## clean GaAs(110) surface, etch step (*AsH)(*F)GaF2 → the surface without it + GaF3(g) (GaF3 leaving; once the site has reacted with 3 HF), computational cell spanning 1.35 nm² in the surface plane
r2SCAN+rVV10 results
remark: it's only for a move to another site; the saddle may be that of another motion; charges from the smooth valence density
Bader charge of the reacting As atom at the transition state: -0.16 e
Bader charge of the reacting F atom at the transition state: -0.76 e